When a complex of W incorporated on the Hf sublattice and Mg incorporated on the Hf sublattice in m-hafnium(IV) oxide is calculated with PBE0 (remark: the host may rearrange around Mg_Hf–W_Hf(+2)), the E_b (Mg_Hf⁰ + W_Hf²⁺ → (Mg_Hf-W_Hf)²⁺, energy cost of separating the pair) is 0.32 eV.
When F on O's site next to Sr on Zr's site in monoclinic ZrO2 [P21/c] is calculated with r²SCAN (remark: the host may rearrange around F_O–Sr_Zr(+1); the host may rearrange around Sr_Zr(0)), the E_b (F_O⁺ + Sr_Zr⁰ → (F_O-Sr_Zr)⁺, energy cost of separating the pair) is 0.41 eV.